PBEsol predicts that Ga4N3F3 (space group C2) has a mean distance from the Ga site to its first shell of neighbours of 2.041 Å. PBE+D3(BJ) gives AuGaSSe (space group P3m1) (cell parameters taken from AuAlSSe) (remark: doubtful) a mean distance from the Ga site to its first shell of neighbours of 2.272 Å.